Simulation summary

compound	case	functional	remark	shortest bond length between an S atom of the adsorbate and an W atom of the surface [Å]
atomic S adsorbed on clean W(110)	θ = 0.88 nm⁻²	vdW-DF2	-	2.46
H2S adsorption on the pristine WC(0001) slab with W termination	molecular adsorption, coverage 1.14 nm⁻²	vdW-DF2	at best metastable, as a reacted form is lower in r2SCAN+rVV10	2.56